Computed values

We ran r2SCAN on Pb$_{2}$CdUO$_{6}$ (P2$_{1}$/c, no. 14) and found that its calculated bandgap is 1.9 eV.